Computed values

compound, system, method, remark, log10 of the prefactor of the reaction from the adsorbed state in s⁻¹ (250 °C), log10 of the rate constant of the reaction from the adsorbed state in s⁻¹ (250 °C)
clean Cu(111), "reaction [C2H5O]* + RuCp2 → C5H5* + [C2H5O]Ru(C5H5) (RuCp2 = bis(cyclopentadienyl)ruthenium) at a full inhibitor layer of ethanol (bound by EtOH → C2H5O* + ½ H2; 4.7 per nm²), 1.48 nm² cell, gas at 10 Pa", transition-state theory on r2SCAN+rVV10, "not checked against measurements; a lower path may exist; an inhibitor lifts off the surface, over an unknown barrier; from a constrained structure, not a true saddle; the true top may be higher; with estimated vibrations", 12.7, -15.3
methyl-functionalized amorphous SiO2 (model of SiOCH) with 2.8 Si-CH3/nm² and 1.4 OH/nm², "reaction MoF6 → MoF5* + F* (opening one of the surface's Si-O bonds), 1.45 nm² cell, gas at 10 Pa", transition-state theory on r2SCAN+rVV10, this method missed its lab check on sticking probabilities; one patch of a glass that a learned potential made; the slab may have a lower form; with estimated vibrations, 10.7, 2.2
clean W(110), "reaction HfCp(NMe2)3 → Hf(C5H5)(NMe2)2* + NMe2* (HfCp(NMe2)3 = (cyclopentadienyl)tris(dimethylamido)hafnium) at a full inhibitor layer of 1-hexyne (bound by BuCCH → C6H9* + ½ H2; 5.4 per nm²), less one molecule per cell,, 1.48 nm² cell, gas at 10 Pa", transition-state theory on r2SCAN+rVV10, "not checked against measurements; from a constrained structure, not a true saddle; with estimated vibrations", 8.2, -48.3
non-crystalline Si3N4 with 4.3 surface NH2 and 4.3 surface NH per square nanometer, "reaction N-H* + Ru(tmm)(CO)3 → N-Ru(CO)3(tmm·H)* (Ru(tmm)(CO)3 = tricarbonyl(trimethylenemethane)ruthenium) at a full inhibitor layer of benzenethiol (bound by PhSH + NH2* → C6H5S* + NH3; 3.4 per nm²), 1.16 nm² cell, gas at 10 Pa", transition-state theory on r2SCAN+rVV10, "not checked against measurements; from a constrained structure, not a true saddle; its edge-sharing tetrahedra may be unusually reactive; one patch of a glass that a learned potential made; the slab has a lower form; with estimated vibrations", 13.2, -24.6